* trigonal Al3P2As in P3m1, trigonal, neutral Al vacancy defect (next to 4 P), 24-atom cell: r2SCAN meta-GGA (remark: doubtful: the moment doesn't fit the electron count, so bands are partly filled on this k-mesh) total magnetic moment per cell 1.222 Bohr magnetons, highest spin magnetic moment among all atomic sites 0.326 Bohr magnetons
* trigonal platinum silicide Pt2Si in P31m, trigonal, neutral Si vacancy defect (9-fold site), 27-atom cell: DFT (PBEsol) electronic DOS in a window of about ±0.4 eV centered on the Fermi energy 0.373 states/eV per atom
* AlB2-type MgB2 in P6/mmm, neutral O interstitial, 24-atom cell: DFT-LDA largest atomic shift in the host crystal 0.207 Å
* alpha-CaAlF5, Ge incorporated on the Al sublattice, 1 in 4: DFT (PBEsol) (remark: doubtful: it includes the strain energy of another functional's geometry) energy of substitution 6.4 eV